We ran WC on Ba2TiTaO6 in Fm-3m (at a pressure of 1.5 GPa) and found that its D(E) averaged from about 0.2 eV below to about 0.2 eV above E_F is 0.208 states/eV per atom.
When WCr4Al in F-43m is calculated with DFT (PBEsol), the D(E) averaged from about 0.2 eV below to about 0.2 eV above E_F is 0.599 states/eV per atom.
When CuTe5 in Cmmm is calculated with vdW-DF3-opt2, the D(E) averaged from about 0.2 eV below to about 0.2 eV above E_F is 0.357 states/eV per atom.
When Pb4SO3 in P-43m is calculated with revTPSS, the D(E) averaged from about 0.2 eV below to about 0.2 eV above E_F is 0.224 states/eV per atom.
We ran DFT (LDA) on Nb5Ag in Cmmm and found that its D(E) averaged from about 0.2 eV below to about 0.2 eV above E_F is 0.964 states/eV per atom.
When ordered Ti0.75Hf0.25C in Cmmm (-1% biaxial strain parallel to (001)) is calculated with DFT (LDA), the D(E) averaged from about 0.2 eV below to about 0.2 eV above E_F is 0.153 states/eV per atom.
When Y2Ni2Ga3 in C2/m is calculated with DFT (r2SCAN), the D(E) averaged from about 0.2 eV below to about 0.2 eV above E_F is 0.683 states/eV per atom.
When Ga2STe2 in R-3m (using the Sb2STe2 cell parameters) is calculated with r2SCAN+rVV10, the D(E) averaged from about 0.2 eV below to about 0.2 eV above E_F is 0.428 states/eV per atom.
We ran DFT (PBEsol) on Ti4GeC2P in P-6m2 (+0.5% uniaxial strain parallel to [11-20]) and found that its D(E) averaged from about 0.2 eV below to about 0.2 eV above E_F is 0.385 states/eV per atom, its energy difference ΔE with respect to the unstrained lattice is 0.263 meV per atom and its uniaxial tensile stress (negative in compression) is 1.308 GPa.
When Cu3Au-type Pd3Pb is calculated with DFT (r2SCAN), the D(E) averaged from about 0.2 eV below to about 0.2 eV above E_F is 0.334 states/eV per atom and the average electron speed at the Fermi level is 2.320 10⁵ m/s.
When Ta5Nb in P-3m1 (+1.5% uniaxial strain along [0001]) is calculated with DFT (PBEsol), the D(E) averaged from about 0.2 eV below to about 0.2 eV above E_F is 1.299 states/eV per atom, the energy difference ΔE with respect to the unstrained lattice is 2.229 meV per atom and the uniaxial tensile stress (negative in compression) is 2.789 GPa.
We ran hybrid DFT (HSE06) on Ta5In3 in Cmmm (using the Zr5In3 cell parameters) and found that its D(E) averaged from about 0.2 eV below to about 0.2 eV above E_F is 0.555 states/eV per atom.
We ran DFT (PBEsol) on Hf2V3Rh in R-3m (+0.5% biaxial strain parallel to (0001)) and found that its D(E) averaged from about 0.2 eV below to about 0.2 eV above E_F is 0.691 states/eV per atom, its energy difference ΔE with respect to the unstrained lattice is 0.561 meV per atom and its average in-plane stress (tensile positive) is 1.115 GPa.
We ran HISS on B2 CoGa (+3.6% uniaxial strain parallel to [001]) and found that its D(E) averaged from about 0.2 eV below to about 0.2 eV above E_F is 0.331 states/eV per atom and its average electron speed at the Fermi level is 3.127 10⁵ m/s.
We ran DFT (r2SCAN) on Ru5Si3 in Cmmm and found that its D(E) averaged from about 0.2 eV below to about 0.2 eV above E_F is 0.592 states/eV per atom, its spin polarization near the Fermi level is -36.08 % and its maximum atom-resolved spin moment is 1.005 μ_B.
When MnFeNi4Ga2 in P4/mmm is calculated with AM05 (remark: doubtful: the result may owe much to the strain of another method's geometry), the D(E) averaged from about 0.2 eV below to about 0.2 eV above E_F is 0.877 states/eV per atom.